DFT results

Task: estimate the r2SCAN on HSE06 geometries result for nickel on a lattice site in carbon in Fd-3m (-2 charge state, spin-1, near-C_3v symmetry).
Answer: combined contribution of all carbon atoms to the net spin magnetisation 0.94 electrons and combined contribution of all nickel atoms to the net spin magnetisation 1.06 electrons

Task: estimate the DFT-HSE06 result for the complex formed by oxygen-site carbon and a lithium interstitial defect in m-hafnium oxide (net charge 0, electron spin 1/2, host O site with 4 bonds to Hf averaging 2.20 Å, symmetry close to C1).
Answer: combined contribution of all carbon atoms to the net spin magnetisation 0.70 electrons, combined contribution of all hafnium atoms to the net spin magnetisation 0.12 electrons, combined contribution of all lithium atoms to the net spin magnetisation 0.00 electrons and combined contribution of all oxygen atoms to the net spin magnetisation 0.19 electrons

Q: What does DD-PBE0 on HSE06 geometries give for silicon-site platinum in beta-silicon carbide (3C, q = 0, S = 1, approx. Cs point group) (remark: the ground state is unsure)?
A: The combined contribution of all carbon atoms to the net spin magnetisation is 1.08 electrons, the combined contribution of all platinum atoms to the net spin magnetisation is 0.56 electrons and the combined contribution of all silicon atoms to the net spin magnetisation is 0.35 electrons.

Task: estimate the DD-PBE0 on HSE06 geometries result for the complex formed by oxygen-site carbon and a lithium interstitial defect in monoclinic gallium oxide (net charge 0, electron spin 1/2, host O site with 4 bonds to Ga averaging 2.01 Å, symmetry close to C1) (remark: this charge is never the stable one).
Answer: combined contribution of all carbon atoms to the net spin magnetisation 0.68 electrons, combined contribution of all gallium atoms to the net spin magnetisation 0.11 electrons, combined contribution of all lithium atoms to the net spin magnetisation 0.00 electrons and combined contribution of all oxygen atoms to the net spin magnetisation 0.21 electrons

Task: estimate the DD-PBE0 on HSE06 geometries result for the complex formed by oxygen-site carbon and indium-site titanium in bixbyite indium oxide (net charge +2, electron spin 1/2, host In site with 6 bonds to O averaging 2.19 Å, symmetry close to C1).
Answer: combined contribution of all carbon atoms to the net spin magnetisation 0.57 electrons, combined contribution of all indium atoms to the net spin magnetisation 0.10 electrons, combined contribution of all oxygen atoms to the net spin magnetisation 0.32 electrons and combined contribution of all titanium atoms to the net spin magnetisation 0.01 electrons

Q: What does r2SCAN on HSE06 geometries give for C on Ge's site next to S on Ge's site in diamond-cubic Ge in Fd-3m (at the measured lattice, charge +1, spin 1/2, about C3v symmetry)?
A: The combined contribution of all carbon atoms to the net spin magnetisation is 0.66 electrons, the combined contribution of all germanium atoms to the net spin magnetisation is 0.32 electrons and the combined contribution of all sulfur atoms to the net spin magnetisation is 0.02 electrons.